DFT results

1. freestanding (001)-oriented Hf0.5Zr0.5O2 thin film 6 cation layers thick, cut from the ferroelectric orthorhombic Pca2_1 phase, polar axis c, Hf and Zr in alternate planes, with 1 × (O replaced by N on the positive face and O replaced by F on the negative face) per 26 Å² cell: LDA on r²SCAN+rVV10 geometries (remark: not checked against measurements) E_surf (mean of both faces, relative to the crystal and free HF and NH3 and H2O at 0 K) 2.36 J/m², energy relative to the bulk monoclinic (P21/c) phase and free HF and NH3 and H2O at 0 K 692.7 meV per cation, bulk energy of the parent phase with respect to monoclinic P21/c bulk 43.9 meV per cation, electron potential energy in vacuum outside the positive polar surface minus that outside the negative one 0.35 eV
2. m-ZrO2 (-111) slab in vacuum (P21/c, 5 cation layers), with 6 H2O taken up on each face per 44 Å² cell: LDA on r²SCAN+rVV10 geometries (remark: the same calculation in r2SCAN+rVV10 missed its lab check) E_surf (mean of both faces, relative to the crystal and free H2O at 0 K) -1.51 J/m², E_ads per H2O on the clean slab (negative if exothermic) -1.293 eV
3. a free-standing (01-12) film of 8 cation layers cut from α (corundum, R-3c) Al2O3, indexed on a 4.8 × 4.8 × 13.0 Å cell, at +2% biaxial strain, bare: LDA on r²SCAN+rVV10 geometries (remark: not checked against measurements) E_surf (mean of both faces, relative to the equally strained crystal) 1.99 J/m², energy relative to the bulk α (corundum, R-3c) phase without strain 423.0 meV per cation, energy of the equally strained crystal that it was cut from relative to the bulk α (corundum, R-3c) phase without strain 30.8 meV per cation, absolute vacuum-level difference between the two surfaces 0.00 eV
4. unsupported (001) nanosheet of 6 cation layers taken from the Pbcn polymorph of SnO2 (isostructural with α-PbO2), indexed on a 4.7 × 5.7 × 5.2 Å cell, bare: r²SCAN+rVV10 (remark: not checked against measurements) E_surf (mean of both faces) 1.94 J/m², relative energy E_rel (bulk P42/mnm rutile = 0) 587.9 meV per cation, energy of the bulk counterpart above bulk rutile (P42/mnm) 41.3 meV per cation, absolute vacuum-level difference between the two surfaces 0.00 eV
5. freestanding corundum-type Ga2O3 (α phase, R-3c) nanosheet with (11-20) faces and a thickness of 6 cation layers, indexed on a 5.0 × 5.0 × 13.4 Å cell, with 2 H2O taken up on each face per 39 Å² cell: r²SCAN+rVV10 (remark: this method missed its lab check) E_surf (mean of both faces, relative to the crystal and free H2O at 0 K) 0.41 J/m², E_ads per H2O on the clean slab (negative if exothermic) -1.808 eV
6. m-HfO2 (-101) slab in vacuum (P21/c, 16 cation layers), bare: LDA on r²SCAN+rVV10 geometries (remark: not checked against measurements) E_surf (mean of both faces) 1.71 J/m², relative energy ΔE referenced to monoclinic P21/c bulk 231.5 meV per cation, absolute vacuum-level difference between the two surfaces 0.00 eV
7. CoSi (310) surface in P2_13, No. 198, outer planes as cut: Co/Si/Si/Co at depths of 0.0/0.1/0.3/0.5 Å: r²SCAN+rVV10//rev-vdW-DF2 (remark: not checked against measurements) E_surf 2.43 J/m²
8. unsupported (0001) nanosheet of 3 cation layers taken from the wurtzite polymorph of GaN (P6_3mc), 2×2 cell, with 3 × (OH⁻ added on the positive face and H⁺ added on the negative face) per 35 Å² cell: r²SCAN on r²SCAN+rVV10 geometries (remark: not checked against measurements) E_surf (mean of both faces, relative to the crystal and free H2O at 0 K) 0.19 J/m², ΔE vs. bulk WZ (P63mc) + free H2O at 0 K 71.0 meV per cation
9. a free-standing (112) film of 6 cation layers cut from anatase (I41/amd) TiO2, with 1 × (O replaced by 2 Cl) on each face per 29 Å² cell: r²SCAN on r²SCAN+rVV10 geometries (remark: not checked against measurements) E_surf (mean of both faces, relative to the crystal and free HCl and H2O at 0 K) 0.58 J/m², ΔE_rxn per O exchanged for 2 Cl (clean-slab reference, HCl consumed, H2O formed, negative if favored) -0.743 eV, absolute vacuum-level difference between the two surfaces 0.00 eV
10. IrSi (011) surface in Pnma, No. 62, outer planes as cut: Si2/Ir2/Ir2/Si2 at depths of 0.0/0.8/1.1/1.8 Å, axes: 5.6 × 3.3 × 6.3 Å: optB88-vdW//rev-vdW-DF2 (remark: not checked against measurements) E_surf 1.67 J/m²
11. W in Im-3m, (110) surface, unreconstructed: LDA on rescaled PBEsol geometries (remark: not checked against measurements) E_surf 3.63 J/m² [observed: W (Im-3m): mean surface energy 2.9 J/m²]